Calculated properties

Hf-In-Pb compound Hf₆InPb (No. 187); TM (remark: doubtful: the cell and its end members may not have kept one structure); formation energy referenced to the P63/mmc phases of Hf₃In and Hf₃Pb: -5.438 meV atom⁻¹